Calculated properties

[hybrid DFT (HSE06)] wurtzite ZnO (space group P63mc), N on O's site, charge 0, spin 1/2, about Cs symmetry, nucleus: Zn with 3 O at 1.96 to 1.98 Å and 1 N at 2.01 Å, 2.01 Å from the atom with the most spin (remark: its structure isn't quite that of the measured centre): eQV_zz/h (⁶⁷Zn) = -10.2 MHz, EFG asymmetry parameter η = 0.53, net unpaired spin inside the atomic Voronoi polyhedron = 0.045 electrons, atomic s spin population ρs (PAW sphere) = 0.001 electrons, local p-channel spin population (PAW-sphere projection) = 0.019 electrons, d-orbital spin population in the atom's PAW sphere = 0.028 electrons
[DD-PBE0 on HSE06 geometries] IGZO (space group P2/m), interstitial Ga, Ga and Zn ordered in rows, charge +2, spin 1/2, about Cs symmetry, nucleus: Zn with 5 O at 1.93 to 2.14 Å, 4.81 Å from the atom with the most spin, mean of 2 alike (remark: this charge is never the stable one; the sign means little, as η is near 1): eQV_zz/h (⁶⁷Zn) = 17.8 MHz